Simulation summary

Formula; Case; Theory; Remark; Result
amorphous organosilica (SiCOH) with a quarter of its siloxane linkages replaced by Si-CH2-Si (represented by Si32C16O48H32); reaction Si-C + H2S → Si-SH + H-C of one molecule with one Si-C bond, at one 1.9 Å bond picked for a low product, with the attacked Si bonded to 1 O and 3 C, and the leaving C to 2 H and 2 Si at angles of 108°, 109° and 117° to the bond, with the molecule beside it, before it reacts; r2SCAN+rVV10; the glass is a bond-switching model; "Bader atomic charge Q of the attacked silicon centre 2.92 e; AIM charge on the departing carbon atom -1.45 e; Bader charge of the molecule-derived S 0.05 e; Bader charge of the transferred hydrogen -0.01 e"
amorphous SiCN:H dielectric whose H atomic fraction is 21% (represented by Si46N32C26H28); reaction Si-H + H2 → Si-H + H2 of one molecule with one Si-H bond, at one 1.49 Å bond picked for a low transition state, with the attacked Si bonded to 1 H, 1 N and 2 C, and the leaving H to 1 Si, before the molecule comes; r2SCAN+rVV10; the glass is a bond-switching model; "Bader atomic charge Q of the attacked silicon centre 2.63 e; AIM charge on the departing hydrogen atom -0.67 e"
a-Si:H (10% H, H12Si108 cell); reaction Si-H + HCl → Si-Cl + H2 of one molecule with one Si-H bond, at one 1.5 Å bond picked for a low product, with the attacked Si bonded to 1 H and 3 Si, and the leaving H to 1 Si, in the product; r2SCAN+rVV10; a learned potential made the glass; "Bader atomic charge Q of the attacked silicon centre 0.53 e; Bader charge of the molecule-derived Cl -0.77 e"
non-crystalline CaMgSi2O6; reaction Si-O + HF → Si-F + H-O of one molecule with one Si-O bond, at one 1.62 Å bond picked for a low transition state, with the attacked Si bonded to 4 O, and the leaving O to 1 Si and 2 Mg at angles of 110° and 120° to the bond, before the molecule comes; r2SCAN+rVV10; a learned potential made the glass; "Bader atomic charge Q of the attacked silicon centre 3.23 e; AIM charge on the departing oxygen atom -1.64 e"
non-crystalline Zn2SiO4; reaction Si-O + H2 → Si-H + H-O of one molecule with one Si-O bond, transition state (‡), representative 1.61 Å Si–O bond, Si with 4 O, departing O with 1 Si and 2 Zn at 118° and 148° to the bond; r2SCAN+rVV10; "a learned potential made the glass; other bonds change too; reducing the cations instead may be far more favourable; the highest of 2 saddles; the attacked bond doesn't fully break; a higher saddle may lie on the way"; "Bader atomic charge Q of the attacked silicon centre 3.15 e; AIM charge on the departing oxygen atom -1.37 e; Bader charge of the molecule-derived attacking H -0.62 e; Bader charge of the transferred hydrogen 0.61 e"
densified a-SiO2; reaction Si-O + NH3 → Si-NH2 + H-O of one molecule with one Si-O bond, product state for one 1.65 Å Si–O bond chosen for a low-energy transition state, attacked Si bonded to 4 O, leaving O bonded to 2 Si with a bond angle of 123°; r2SCAN+rVV10; the glass is a bond-switching model; "Bader atomic charge Q of the attacked silicon centre 3.23 e; AIM charge on the departing oxygen atom -1.51 e; Bader charge of the molecule-derived N -1.62 e; Bader charge of the transferred hydrogen 0.68 e"
hydrogenated amorphous silicon carbide (SiC:H) with 42% H (modelled as Si40C44H60); reaction Si-Si + CH3OH → Si-OCH3 + H-Si of one molecule with one Si-Si bond, at one 2.47 Å bond picked as typical, with the attacked Si bonded to 3 C and 1 Si, and the leaving Si to 3 C and 1 Si at angles of 101°, 110° and 119° to the bond, at the transition state; r2SCAN+rVV10; the glass is a bond-switching model; "Bader atomic charge Q of the attacked silicon centre 2.54 e; AIM charge on the departing silicon atom 1.68 e; Bader charge of the molecule-derived O -1.26 e; Bader charge of the transferred hydrogen 0.47 e"
Si-rich a-SiN:H with 13 at.% H (Si52N56H16 model); reaction Si-H + HCl → Si-Cl + H2 of one molecule with one Si-H bond, at one 1.48 Å bond picked as typical, with the attacked Si bonded to 1 H, 2 N and 1 Si, and the leaving H to 1 Si, before the molecule comes; r2SCAN+rVV10; the glass is a bond-switching model; "Bader atomic charge Q of the attacked silicon centre 2.14 e; AIM charge on the departing hydrogen atom -0.65 e"
non-crystalline Si2N2O; reaction Si-N + HCl → Si-Cl + H-N of one molecule with one Si-N bond, TS, representative 1.76 Å bond, attacked Si with 1 O + 3 N neighbours, leaving N with 3 Si neighbours at 134° and 139° to the bond; r2SCAN+rVV10; a learned potential made the glass; "Bader atomic charge Q of the attacked silicon centre 3.07 e; AIM charge on the departing nitrogen atom -2.12 e; Bader charge of the molecule-derived Cl -0.56 e; Bader charge of the transferred hydrogen 0.42 e"
non-crystalline Si4O5N2; reaction Si-N + H2 → Si-H + H-N of one molecule with one Si-N bond, IS, molecule in place beside a typical 1.71 Å Si–N bond, Si site with 1 O and 3 N, leaving N bonded to 3 Si at 113° and 119° to the bond; r2SCAN+rVV10; a learned potential made the glass; "Bader atomic charge Q of the attacked silicon centre 3.13 e; AIM charge on the departing nitrogen atom -2.32 e; Bader charge of the molecule-derived attacking H 0.01 e; Bader charge of the transferred hydrogen -0.01 e"
non-crystalline MgSiO3; reaction Si-O + HBr → Si-Br + H-O of one molecule with one Si-O bond, single bond site chosen for a low-lying transition state (Si–O, 1.64 Å), Si attacked with 4 O bonded, O leaving with 2 Si and 1 Mg bonded at 124° and 130° to the bond, in the final (product) state; r2SCAN+rVV10; "a learned potential made the glass; other bonds change too"; "Bader atomic charge Q of the attacked silicon centre 3.09 e; AIM charge on the departing oxygen atom -1.50 e; Bader charge of the molecule-derived Br -0.65 e; Bader charge of the transferred hydrogen 0.62 e"
porous organosilicate glass (SiCOH) with a CH3:Si ratio of 2:3 (Si27C18O45H54 model); reaction Si-O + H2S → Si-SH + H-O of one molecule with one Si-O bond, local environment of one typical 1.61 Å bond before the molecule approaches: 4 O around the attacked Si, 2 Si around the departing O, with a 149° bond angle at the latter; r2SCAN+rVV10; the glass is a bond-switching model; "Bader atomic charge Q of the attacked silicon centre 3.26 e; AIM charge on the departing oxygen atom -1.65 e"
borosilicate glass with four B to 15 Si (modelled as Si30B8O72); reaction Si-O + NH3 → Si-NH2 + H-O of one molecule with one Si-O bond, at one 1.61 Å bond picked as typical, with the attacked Si bonded to 4 O, and the leaving O to 2 Si at an angle of 144° to the bond, in the product; r2SCAN+rVV10; the glass is a bond-switching model; "Bader atomic charge Q of the attacked silicon centre 3.24 e; AIM charge on the departing oxygen atom -1.45 e; Bader charge of the molecule-derived N -1.67 e; Bader charge of the transferred hydrogen 0.66 e"
Si30C10O55H30 supercell representing OSG (SiCOH) with 1 terminal methyl per 3 Si; reaction Si-O + H2S → Si-SH + H-O of one molecule with one Si-O bond, single typical site, bond length 1.62 Å, target Si coordination: 4 O, leaving O coordination: 2 Si, bond angle at O: 137°, molecule alongside but not yet reacted; r2SCAN+rVV10; the glass is a bond-switching model; "Bader atomic charge Q of the attacked silicon centre 3.27 e; AIM charge on the departing oxygen atom -1.64 e; Bader charge of the molecule-derived S 0.08 e; Bader charge of the transferred hydrogen -0.02 e"
SiBCN (amorphous, 8 at% H, model formula Si28B24N54C8H10); reaction Si-N + CH3OH → Si-OCH3 + H-N of one molecule with one Si-N bond, precursor complex for attack at the Si of one SiN4 unit, on a typical 1.75 Å bond whose leaving N is shared by 3 Si at 99° and 125° to it; r2SCAN+rVV10; the glass is a bond-switching model; "Bader atomic charge Q of the attacked silicon centre 3.11 e; AIM charge on the departing nitrogen atom -2.32 e; Bader charge of the molecule-derived O -1.19 e; Bader charge of the transferred hydrogen 0.62 e"
non-crystalline HfSiO4; reaction Si-O + NH3 → Si-NH2 + H-O of one molecule with one Si-O bond, at one 1.59 Å bond picked for a low product, with the attacked Si bonded to 4 O, and the leaving O to 1 Si and 1 Hf at an angle of 103° to the bond, at the transition state; r2SCAN+rVV10; "a learned potential made the glass; the highest of 2 saddles"; "Bader atomic charge Q of the attacked silicon centre 3.22 e; AIM charge on the departing oxygen atom -1.40 e; Bader charge of the molecule-derived N -1.55 e; Bader charge of the transferred hydrogen 0.60 e"
amorphous Si42C10O64 cell representing H-free SiOC with 9 at.% C; reaction Si-C + HBr → Si-Br + H-C of one molecule with one Si-C bond, at one 1.89 Å bond picked as typical, with the attacked Si bonded to 2 O and 2 C, and the leaving C to 4 Si at angles of 82°, 112° and 120° to the bond, before the molecule comes; r2SCAN+rVV10; the glass is a bond-switching model; "Bader atomic charge Q of the attacked silicon centre 3.03 e; AIM charge on the departing carbon atom -2.74 e"